Calculated properties

Calculations on tetragonal Au2Zn2In (P4/mbm) with r2SCAN yield an absorptive part of the interband relative permittivity at 3 eV of 6.6 and an absorptive part of the interband relative permittivity at 5 eV of 3.0.
With r2SCAN, we obtain for Pd14PtCu (Amm2) a Pd 4d orbital occupancy per atom of 9.3, an occupied Pd 4d band centre relative to E_F of -2.61 eV, a Pt 5d orbital occupancy per atom of 9.0, an occupied Pt 5d band centre relative to E_F of -3.03 eV, a Cu 3d orbital occupancy per atom of 9.8 and an occupied Cu 3d band centre relative to E_F of -1.86 eV.
With r2SCAN, we obtain for triclinic BaCu2(PO4)2 (P-1) an elastic shear modulus of 29.7 GPa, a modulus of elasticity in tension of 76.1 GPa, a negative ratio of transverse to axial strain of 0.28, a density ρ of 4.16 g/cm^3, a bulk modulus B of 55.7 GPa and a universal anisotropic index of 0.83.
Calculations on monoclinic Ca2Ir2InGa3 (Cm) with r2SCAN yield a hyperbolic window width of 0.00 eV and a mean imaginary part of the interband dielectric function from 800 to 2500 nm of 26.